Within rev-vdW-DF2, an ordered monolayer of the carboxylic acid C13H26O2 (R-COOH → RCOO* + H*, R = dodecyl, H* on a surface anion) on pristine m-WO<sub>3</sub>(001) (remark: this kind of calculation missed its lab check; at one density or more, protons moved, so the layer isn't quite the equation's product) is found to have a packing density with the lowest energy per molecule (out of 1.84 and 3.69) of 3.69 molecules/nm².
Within HSE06, an O vacancy with added 2 H near the interface of amorphous Al2O3 on bixbyite In2O3(001) (4.7 Å into the bixbyite In2O3 from interface 1) (remark: one site in one model; not checked against measurements) is found to have a binding energy (positive if bound) relative to 2 free H atoms (charge +2 before and after) of 5.05 eV and a binding energy (positive if bound) relative to 2 free H atoms (Fermi level at the CBM of bixbyite In2O3) of 5.05 eV.
the reaction Ru(acac)2(CO)2(g) + 18 O3(g) → Ru(s) + 12 CO2(g) + 7 H2(g) + 18 O2(g) (acac: acetylacetonate) was studied in CCSD(T) with measured sublimation enthalpies, where its reaction enthalpy at 298 K equals -64.37 eV.
gaseous Rh(hfac)(cod) (name: (1,5-cyclooctadiene)(hexafluoroacetylacetonato)rhodium) was studied in ωB97M-V//ωB97X-D3(BJ), where its Rh 4d share of the orbital emptied by vertical ionization equals 86 %, its Rh 5s share of the orbital emptied by vertical ionization equals 5 % and its root-mean-square radius of the orbital emptied by vertical ionization equals 1.2 Å.
Within PBE0-D3(BJ), gaseous Si(NMe2)(OiPr)3 is found to have a Si-N distance (centre to ligand) of 1.703 Å, a Si-O distance (centre to ligand) of 1.634 Å, an intrinsic atomic orbital charge on the central Si of 1.72 e and a Bader charge on the central Si of 3.24 e.
a slab model of the monoclinic ZrO<sub>2</sub> (111) surface (P21/c, free-standing, 5 cation layers) (O → 2 Cl substitution, 1 per 49 Å² on each side) was studied in one-shot HSE06 on r2SCAN+rVV10 orbitals and geometries (remark: this method missed its lab check; the k-mesh can miss a band edge), where its ionisation energy (from the bulk band edge, face with the higher vacuum level) equals 9.31 eV and its ionisation energy (from the bulk band edge, face with the lower vacuum level) equals 8.94 eV.
polar orthorhombic (Pca21) HfO<sub>2</sub> with Y on 18.8% of the cation sites and compensating vacancies on 4.69% of the O sites (fully relaxed, single Hf<sub>26</sub>Y<sub>6</sub>O<sub>61</sub> SQS) was studied in r2SCAN+rVV10 (remark: the polar phase is strongly distorted), where its density equals 9.398 g/cm³ and its effective polar phonon frequency equals 269 cm-1.
the gas-phase DEA reaction RuH<sub>2</sub>F + e⁻ → RuHF + H⁻ was studied in ωB97M-V//ωB97X-D3(BJ) (remark: not checked against measurements; a species has a lower, rearranged form; a ground state's spin is unsure), where its thermochemical threshold energy at 0 K equals 1.69 eV.
Within RPBE, Mg at a Σ = 5 (001) twist boundary in bcc Mo (Γ = 1/0.99 atoms/nm²) (remark: only its sign in r2SCAN was checked against measurements) is found to have a Rice-Wang change in the work of separation per solute atom (negative if embrittling) (solute left where the cleavage finds it) of -1.23 eV.
Nb on Si's site in beta-Si3N4 (P63/m) was studied in HSE06 (remark: this method missed its lab check on levels), where its zero phonon line (electron capture at charge +1) equals 3.21 eV, its relaxation energy (electron capture at charge +1) equals 0.70 eV, its mean phonon energy (electron capture at charge +1) equals 112 meV, its lower bound on the Huang Rhys factor (electron capture at charge +1) equals 6.2, its classical barrier to nonradiative capture (electron capture at charge +1) equals 2.26 eV and its emission peak if radiative (electron capture at charge +1) equals 2.51 eV.
Within a collision-limit estimate on CCSD(T)//PBE0-D3(BJ), the gas-phase reaction Hf(SiH3)(OMe)3 → Hf(OMe)3 + SiH3 (remark: not checked against measurements) is found to have a log10 of an upper bound on the high-pressure rate constant in s⁻¹ (200 °C) of -11.3, a log10 of an upper bound on the high-pressure rate constant in s⁻¹ (300 °C) of -5.9 and a log10 of an upper bound on the high-pressure rate constant in s⁻¹ (400 °C) of -2.1.
Within rev-vdW-DF2, Cl–H bond scission of HCl* to Cl* + H* over the Si termination of CoSi<sub>2</sub>(111) (remark: this method missed its lab check) is found to have an activation barrier from the adsorbed reactant of 0.22 eV and an energy of the transition state relative to the gas-phase reactant of 0.00 eV.
I in place of one Co atom in the top plane of the ferromagnetic Co(0001) surface (I does not stay on-site when relaxed) was studied in BEEF-vdW on rescaled rev-vdW-DF2 geometries (remark: the same calculation in rev-vdW-DF2 missed its lab check on pure metals), where its substitution energy (I taken from gaseous HI minus ½ H2, Co returned to ferromagnetic solid Co) equals -1.03 eV and its segregation energy (from the like site 4.0 Å deep, negative if this site is favored) equals -4.02 eV.
Within LAK on r2SCAN geometries, crystalline InGaZnO<sub>4</sub> (R3m) at a substitutional Nb doping level of 3.1×10²¹/cm³ (Zn-site fraction 25%) (Ga and Zn on separate crystal planes, periodically arranged neutral dopants, cell fixed to the undoped r2SCAN one, spin-orbit interaction omitted) (remark: not checked against measurements; one dopant per cell can't show mixed charge states) is found to have a number of free electrons per dopant of 1.
aluminum nitride (AlN) (P6<sub>3</sub>mc, No. 186) (B4 structure, fully relaxed (pure) shear in the (10-10)[-12-10] system) was studied in RPBE (remark: the same calculation in r2SCAN missed its lab check), where its ideal shear strength (first peak of the true stress) equals 18.0 GPa.
SiH<sub>3</sub>SiH<sub>2</sub>* on Rh(111) at an acac precoverage of 1.3 nm⁻² (1.57 nm² cell, acac: acetylacetonate) was studied in rev-vdW-DF2, where its longest Si-H bond length within the adsorbate equals 1.50 Å and its Si-Si bond length within the adsorbate equals 2.33 Å.
Within PBE0-D3(BJ)//ωB97X-D3(BJ), the gas-phase ion-pair formation e⁻ + RuCl(NH2) → Ru(NH2)⁺ + Cl⁻ + e⁻ (remark: not checked against measurements) is found to have a thermochemical threshold energy at 0 K of 7.86 eV.
The point defect H<sub>i</sub> in alpha-aluminum oxide (defects of charge -1 at 1×10²⁰ cm⁻³, no scattering by free electrons or holes, mean over crystal directions) was studied in PBEsol (partly with r2SCAN force constants) + T-matrix and Boltzmann transport (remark: the same calculation in r2SCAN missed its lab check on dopants that give free carriers; the defect's scattering is probably a little low), where its lattice thermal conductivity at 300 K (with only the defect's force-constant change, as if it had no mass) equals 31.9 W/(m K).
single Li adatom on a free-standing pristine 1H-MoTe<sub>2</sub> monolayer was studied in RPBE on r2SCAN+rVV10 geometries (remark: not checked against measurements), where its barrier to pass through the sheet from where it lands equals 1.39 eV.
The point defect P<sub>i</sub> in zinc telluride (ZnTe) was studied in HSE06 (remark: a lower state may be missing; spin-orbit coupling matters here, and is left out; this method missed its lab check), where its transition level above valence band (+1/-1) equals 0.98 eV and its transition level below conduction band (+1/-1) equals 1.35 eV.
Within r2SCAN-D4//ωB97X-D3(BJ), the gas-phase dissociative ionization e⁻ + Ta(NtBu)(NEtMe)2 → Ta(NEtMe)2⁺ (rearranged) + NtBu + 2 e⁻ (remark: not checked against measurements; a ground state's spin is unsure) is found to have a thermochemical threshold energy at 0 K of 11.18 eV.
Within LAK on r2SCAN geometries, a Zn atom (bonded to 4 O; 2.40 Å from the defect) at interstitial H (charge -1; as a hydroxyl; nearest metals Zn at 2.3 Å, Zn at 2.4 Å, In at 2.5 Å, Zn at 2.8 Å and Zn at 3.1 Å) in amorphous In-Ga-Zn oxide (In:Ga:Zn = 1:1:2) (remark: such values missed their lab check; a learned potential made the glass; metals trap two of the electrons, and in HSE06 such forms are almost never as stable as charge +1) is found to have a quadrupole coupling C_Q of ⁶⁷Zn of -16.7 MHz.
Within r²SCAN, a stack of monoclinic HfO2(001) between TaN(001) electrodes (interface-2) (remark: one small model of the interface) is found to have an areal density of N-Hf bonds from electrode to oxide of 3.0 per nm², a mean length of N-Hf bonds from electrode to oxide of 2.17 Å, an areal density of Ta-Hf bonds from electrode to oxide of 0.8 per nm², a mean length of Ta-Hf bonds from electrode to oxide of 3.16 Å, an areal density of Ta-O bonds from electrode to oxide of 9.1 per nm² and a mean length of Ta-O bonds from electrode to oxide of 2.17 Å.
a 5-atom silver nucleus on the clean MgO(100) surface (lowest-energy 3D or upright configuration) was studied in r2SCAN+rVV10, where its shortest Ag-Ag distance within the cluster equals 2.67 Å, its shortest distance to a surface O atom equals 2.39 Å, its net Bader charge on the cluster equals -0.27 e, its net Hirshfeld spin moment on the cluster equals 0.9 μB and its adhesion energy against the free cluster frozen in this shape (positive if bound) equals 1.97 eV.
Within r2SCAN-D4//ωB97X-D3(BJ), the gas-phase ion-pair formation e⁻ + PHMe → PMe⁺ + H⁻ + e⁻ (remark: not checked against measurements) is found to have a thermochemical threshold energy at 0 K of 11.43 eV.
Within PBE0-D3(BJ)//ωB97X-D3(BJ), the gas-phase dissociative electron attachment e⁻ + HfCpMe3 → HfCpMe2⁻ + CH3 (remark: not checked against measurements) is found to have a thermochemical threshold energy at 0 K of 3.03 eV.
Within r2SCAN on r2SCAN+rVV10 geometries, a surface Si atom (bonded to 2 Si and 4 Ti, and to N of the adsorbate; level with the adsorbate-free surface's top heavy atom) beside intact adsorbed pyridine on TiSi<sub>2</sub>(001) (Strukturbericht C54, clean surface) (surface concentration Γ = 0.64 nm⁻²) (remark: the thin slab distorts; the surface is metastable, as it has a lower form) is found to have a Bader charge of Si (ground state) of 0.06 e and a Bader charge of Si (with the core hole, counting its charge) of -0.53 e.
V_O near the a-Al<sub>2</sub>O<sub>3</sub>/a-InGaZnO<sub>4</sub> interface (2.0 Å into the amorphous Al2O3 from interface 1, total charge +1, reaction: H in the O vacancy → the vacancy + H on a nearby anion) was studied in HSE06 (remark: one path at one site in one model; not checked against measurements), where its forward barrier equals 2.25 eV.
Within r2SCAN+rVV10, NH2 adsorbed on hydroxylated rutile SnO2(110), with 4.7 terminal OH and 4.7 bridging OH per nm² (coverage 0.78 per nm², intact) (remark: at best metastable, as a reacted form is lower in r2SCAN+rVV10) is found to have a shortest hydrogen bond (O-H···N, from the surface's H to the acceptor) of 1.78 Å and a largest change in N-H bond length on adsorption of -0.004 Å.
Interstitial C next to interstitial N in 4H-SiC (P63mc) (4H polytype, charge -1, C1 symmetry, local vibrational mode: the highest of 7, shared by the defect's N and C) was studied in PBEsol at r2SCAN's lattice, where its harmonic wavenumber equals 1298 cm-1.
V<sub>O</sub>–H<sub>i</sub> in hexagonal germania (q = 0, S = 1/2, approximately C1 symmetry) was studied in r2SCAN on HSE06 geometries (remark: this charge is never the stable one), where its net spin on all the Ge atoms equals 0.60 electrons, its net spin on all the H atoms equals 0.00 electrons and its net spin on all the O atoms equals 0.40 electrons.
Within PBE0-D3(BJ)//ωB97X-D3(BJ), the gas-phase dissociative ionization e⁻ + Hf(MeCp)Me → Hf(MeCp) + CH3⁺ + 2 e⁻ (remark: not checked against measurements) is found to have a thermochemical threshold energy at 0 K of 13.05 eV.